Computed values

## InTe [R3m], sheet, 1 layer
PBE+D3(BJ) results
electron affinity: 3.86 eV

## TaZrCu [I4mm], neutral Zr-on-Cu antisite, 27-atom cell
GGA-PBEsol results
average outward displacement of the defect's nearest neighbors: 0.072 angstrom
largest displacement of a host atom: 0.242 angstrom